Formula; Symmetry; Functional; Result
CaLa2Rh4Sb3; P-4m2; DFT-r2SCAN; "mean Bader charge (Ca) 1.24 e; mean Bader charge (La) 1.57 e; mean Bader charge (Rh) -0.92 e; mean Bader charge (Sb) -0.23 e"
Li3(TeO3)(OH); P21/m; r2SCAN+rVV10; "mean Bader charge (Li) 0.89 e; mean Bader charge (H) 0.54 e; mean Bader charge (Te) 2.28 e; mean Bader charge (O) -1.38 e"
orthorhombic FeBi₃O₆; Cmc2₁; r2SCAN+U; "mean Bader charge (Bi) 1.95 e; mean Bader charge (Fe) 1.75 e; mean Bader charge (O) -1.27 e"
Nb6Mo5Zn; Immm; DFT-r2SCAN; "mean Bader charge (Nb) 0.61 e; mean Bader charge (Mo) -0.62 e; mean Bader charge (Zn) -0.53 e"
rhombohedral Sn₂AgNaCl₆; R3; r2SCAN+rVV10; "mean Bader charge (Na) 0.88 e; mean Bader charge (Ag) 0.63 e; mean Bader charge (Sn) 1.33 e; mean Bader charge (Cl) -0.69 e"
tetragonal Pd₄LaSrSi₄; P4/mmm; DFT-r2SCAN; "mean Bader charge (Sr) 1.39 e; mean Bader charge (La) 1.59 e; mean Bader charge (Pd) -0.75 e; mean Bader charge (Si) 0.01 e"
orthorhombic IrSe₂; Pnma; DFT-r2SCAN; "mean Bader charge (Ir) 0.23 e; mean Bader charge (Se) -0.11 e"
orthorhombic GaZn₅Pt₆; Immm; DFT-r2SCAN; "mean Bader charge (Pt) -0.70 e; mean Bader charge (Zn) 0.67 e; mean Bader charge (Ga) 0.88 e"
monoclinic IrNd₂NaO₆; P2₁/c; DFT-r2SCAN; "mean Bader charge (Na) 0.86 e; mean Bader charge (Nd) 2.22 e; mean Bader charge (Ir) 1.99 e; mean Bader charge (O) -1.22 e"
monoclinic Cr₅PbS₈; C2/m; DFT-r2SCAN; "mean Bader charge (Pb) 0.76 e; mean Bader charge (Cr) 1.39 e; mean Bader charge (S) -0.96 e"
trigonal PbLiNaF₆; P3̄1c; DFT-r2SCAN; "mean Bader charge (Na) 0.92 e; mean Bader charge (Li) 0.92 e; mean Bader charge (Pb) 2.49 e; mean Bader charge (F) -0.72 e"
tetragonal AgCaSF; P4/nmm; DFT-r2SCAN; "mean Bader charge (Ag) 0.30 e; mean Bader charge (Ca) 1.64 e; mean Bader charge (S) -1.08 e; mean Bader charge (F) -0.86 e"